crystal, space group, case, lab value, method, remark, result
monoclinic ZnCdAl4O8, C2/m, -, -, DFT-r2SCAN, -, frequency of the highest optical mode at Γ in the computed cell 744.8 1/cm
trigonal Ru3AgNi2, P3m1, -, -, DFT-PBEsol, -, transverse elastic wave velocity in the polycrystal 3.019 km/s; Debye temperature from elastic constants 427.0 K
La2GaTe, R-3m, -, -, HISS, -, average DOS within approximately ±0.2 eV of the Fermi level 0.434 states/eV per atom; mean Fermi velocity ⟨v_F⟩ 5.186 10⁵ m/s
SrAg5Cd, I-4m2, -, -, MS-B86bl, doubtful: it includes the strain energy of another functional's geometry, ΔH_f -0.2 eV per atom
trigonal CsIrO2, P-3m1, -, -, optB86b-vdW, -, cell volume per atom 16 Å³ per atom
tetragonal ZrW2Mo5, I4/mmm, -, -, DFT-PBEsol, -, lowest q = 0 optical phonon frequency ν_opt (minus sign if imaginary) 125.0 1/cm
B1 hafnium nitride, -, "(111)-plane biaxial strain: +2%, cell clamped out of plane", "unstrained HfN (Fm-3m): band gap 0 eV (a metal, no gap)", DFT-r2SCAN, -, calculated E_g 0.0 eV
MgZn3O4, P-43m, "-4.5% uniaxial strain along [001], other dimensions held", -, DFT-r2SCAN, -, nearest-neighbor distance averaged over all atoms 1.937 angstrom; minimum first-shell distance around O 1.929 angstrom; distance from O to its farthest first-shell neighbor 1.951 angstrom
tetragonal AgCaAsS4, I-4, -, -, DFT-r2SCAN, -, ΔH_f -0.7 eV per atom
AuGaSe2, I-42d, -, -, DFT-PBEsol, -, cell volume per atom 24 Å³ per atom
tetragonal CaNiAsN, P4/nmm, -, -, r2SCAN+SOC, -, cell volume per atom 15 Å³ per atom
tetragonal KGaSe2, I-42d, -, -, DFT-HSE06, -, cell volume per atom 29 Å³ per atom